Calculated properties

compound & space group & system & functional & result \\
\hline
Pb2SnO4 & Pbam & - & r2SCAN+rVV10 & volumetric mass density 8.24 g/cm3; energy above the convex hull of competing phases -18 meV/atom; cohesive energy (E$_{coh}$) 4.59 eV/atom \\
MoSCl & F$\bar{4}$3m & - & HSE06 & calculated electronic band gap 1.86 eV \\
ScTeI & Pmmn & - & HSE06 & calculated E$_{g}$^dir 1.43 eV \\
Rh$_{2}$Ca$_{2}$As & Fdd2 & - & r2SCAN & formation energy from the elements -0.82 eV/atom \\
KNbAs$_{2}$O$_{8}$ & C2/m & - & a learned potential, harmonic, on a structure that the potential relaxed and DFT didn't & MLIP-predicted lowest ω$_{opt}$(Γ) (< 0 if imaginary) 63 1/cm; MLIP highest zone-center phonon frequency without the non-analytical correction 1023 1/cm; lowest cell-doubling zone-boundary phonon frequency (MLIP, imaginary modes shown as negative) -47 1/cm; imaginary soft-mode frequency from an ML potential (most negative value, 0 if none) -47 1/cm; maximum phonon frequency (machine-learning potential) 1023 1/cm \\
MnYCsSe$_{3}$ & Cmcm & - & r2SCAN linear response, Monte Carlo & Néel temperature from linear-response theory 97 K \\
MoLiCs$_{2}$Cl$_{6}$ & Imm2 & double counting: following, kelvin: 600 & PBEsol+DMFT at 600 K, paramagnetic & E$_{g}$ (DMFT, paramagnetic) 0.9 eV; largest long-lived local moment along one axis in paramagnetic DMFT 2.7 Bohr magnetons; largest DMFT instantaneous local moment m$_{inst}$ along the spin quantisation axis 2.93 Bohr magnetons \\
LiBO$_{2}$ & Pnma & - & r2SCAN+rVV10 & magnetic moment 0.00 μB per atom \\